According to r2SCAN meta-GGA, orthorhombic Li3Ga7N8 (space group Pmc2_1) has a density of 5.27 g/cm³, an energy above competing phases of 68 meV/atom and a cohesive energy of 4.08 eV/atom. According to r2SCAN meta-GGA, monoclinic Lu7GeNb7WO32 (space group P2) has a density of 7.65 g/cm³, an energy above competing phases of 30 meV/atom and a cohesive energy of 6.93 eV/atom. At the r2SCAN meta-GGA level, trigonal CdSb2O6 (space group P321) shows a density of 6.71 g/cm³, an energy above competing phases of -48 meV/atom and a cohesive energy of 4.12 eV/atom. At the r2SCAN+rVV10 level, monoclinic PS (space group P2_1/c) shows a density of 2.18 g/cm³, an energy above competing phases of -6 meV/atom and a cohesive energy of 3.49 eV/atom. Measurements on PS (α, C2/c) find a density of 2.26 g/cm³. At the r2SCAN+rVV10 level, orthorhombic Cs3AsS4 (space group Pnma) shows a density of 3.68 g/cm³, an energy above competing phases of -76 meV/atom and a cohesive energy of 3.32 eV/atom. At the r2SCAN meta-GGA level, triclinic Ni3CoO6 (space group P-1) shows a density of 6.22 g/cm³, a cohesive energy of 4.71 eV/atom and a states at Fermi level of 0.32 per eV per atom. At the r2SCAN meta-GGA level, hexagonal NbRh3 (space group P6_3/mmc) shows a density of 11.54 g/cm³, an energy above competing phases of -104 meV/atom, a cohesive energy of 6.27 eV/atom and a states at Fermi level of 0.46 per eV per atom. At the r2SCAN+D4 level, orthorhombic Ta2Nb3O11Cl2 (space group Amm2) shows a density of 5.23 g/cm³, an energy above competing phases of 50 meV/atom and a states at Fermi level of 0.17 per eV per atom. According to r2SCAN+rVV10, trigonal CF (space group P-3m1) has a density of 3.20 g/cm³, an energy above competing phases of 311 meV/atom and a cohesive energy of 5.26 eV/atom. When CF (phase not stated) is measured, the density is 2.7 g/cm³. According to r2SCAN meta-GGA, tetragonal TaNbPb (space group P4/nmm) has a density of 12.52 g/cm³, an energy above competing phases of 164 meV/atom, a cohesive energy of 5.58 eV/atom and a states at Fermi level of 0.77 per eV per atom. At the r2SCAN meta-GGA level, hexagonal Sc2Cd3Sn3 (space group P6_3/mcm) shows a density of 6.67 g/cm³, a cohesive energy of 2.87 eV/atom and a states at Fermi level of 0.40 per eV per atom. At the DFT (PBEsol) level, cubic ZrGe (space group Fm-3m) shows a density of 6.87 g/cm³, an energy above competing phases of 94 meV/atom and a states at Fermi level of 0.23 per eV per atom. At the r2SCAN meta-GGA level, trigonal Ni6Zn2Ga3Al (space group P3m1) shows a density of 8.45 g/cm³, an energy above competing phases of 12 meV/atom, a cohesive energy of 3.97 eV/atom and a states at Fermi level of 0.47 per eV per atom. At the r2SCAN meta-GGA level, CoMnS2 (space group I-42d) shows a density of 3.80 g/cm³, an energy above competing phases of 7 meV/atom and a cohesive energy of 4.27 eV/atom. At the HSEsol level, triclinic Ag15CuCd8Ge8Se32 (space group P1) shows a density of 5.78 g/cm³ and an energy above competing phases of 18 meV/atom. At the r2SCAN meta-GGA level, tetragonal BaCo2B2 (space group I4/mmm) shows a density of 6.16 g/cm³, an energy above competing phases of 12 meV/atom, a cohesive energy of 5.00 eV/atom and a states at Fermi level of 0.34 per eV per atom.